Formula, System, Method, Remark, "Solute segregation energy, referenced to a substitutional site in bulk Cu (negative values favour segregation) [eV]"
Mn at the Σ5 (310)[001] symmetric tilt grain boundary in fcc Cu, "substituting for Cu 2.1 Å from the boundary plane, one solute atom per 0.81 nm²", r2SCAN meta-GGA, this method missed its lab check, -0.06